La2MgRuO6 [No. 148], Ar_{i} by r2SCAN → Ar binding energy (one added atom) -6.33 eV, ΔV on adding one Ar atom 30.7 Å³, change in the cell's net magnetic moment due to a single argon interstitial 0.00 Bohr magnetons